Simulation summary

## triclinic Al2Ga2P3As [P1], neutral Ga_P (site 6 of 6), supercell of 32 atoms
PBEsol+D3(BJ) results
remark: doubtful: the moment doesn't fit the electron count, so bands are partly filled on this k-mesh
total spin moment m_s of the cell: 1.169 Bohr magnetons
largest atomic spin magnetic moment: 0.146 Bohr magnetons

## Al2Ti6O, (0001) thin film, slab thickness of about 9 Å, indexed in the ordered cell, Ti atoms nearest the surface replaced with Zr
DFT-PBEsol results
remark: doubtful
magnetic moment per atom: 0.19 μB per atom

## tetragonal In2Ni4Ir2C [P4/mmm], neutral In_Ir, supercell of 36 atoms
HSEsol results
electronic density of states near the Fermi level (within about 0.4 eV): 0.283 states/eV per atom

## monoclinic Zn2Cd2S3Se [Cm]
DFT-r2SCAN results
V/N: 23.2 Å3/atom

## hexagonal Cu4NiCa [P-6m2], Mg_Ca, doped with 25% magnesium
BLYP results
electronic density of states near the Fermi level (within about 0.4 eV): 0.372 states/eV per atom

## YLi3As2, (10-10) thin film, roughly 11 angstroms thick, using the ordered phase's crystallographic axes
DFT-PBEsol results
IP: 3.83 eV

## CaPtGa2, (010) film, about 10 Å thick, with Eu for the outermost Ca
PBEsol+SOC results
electronic density of states near the Fermi level (within about 0.2 eV): 0.901 states/eV per atom
largest atomic spin magnetic moment: 6.529 Bohr magnetons
largest single-atom μ_orb (magnitude): 0.321 Bohr magnetons

## tetragonal Au4Ca5Ge(110) surface [P4/mmm], d_slab = 7.5 Å
optB88-vdW results
remark: doubtful: it includes the strain energy of another functional's geometry
γ_surf: 0.81 J/m²